an As vacancy near the heterointerface of In0.5Al0.5As grown pseudomorphically on In0.5Ga0.5As(001) (2.2 Å from interface 1 on the In0.5Al0.5As side, at a site with 2 Al and 2 In nearest neighbours) was studied in HISS (remark: one site in one model; one charge is only metastable; the defect moves or rebonds away from this site; includes a wider rearrangement of the stack; not converged with the cell's size; the same calculation in HSE06 missed its lab check), where its thermodynamic charge transition level ε(-2/-3) referenced to the In0.5Ga0.5As valence band maximum equals 1.27 eV.
Within r2SCAN on r2SCAN+rVV10 geometries, a C atom (bonded to 3 H and Si; one of 2 alike) of intact adsorbed SiMe2(NMe2)2 on bare monoclinic HfO2(001) (coverage 0.95 per nm²) (remark: the surface is metastable, as it has a lower form; a bond of the surface opens) is found to have a ground-state q_Bader(C) of -0.78 e, a q_Bader(C) with the core hole (hole charge included) of -1.41 e, a Bader electron gain ΔN of the adsorbate in response to core ionization (overestimates the transferred charge) of 0.09 and an initial-state ΔBE(C 1s) range across like atoms (max − min) of 0.18 eV.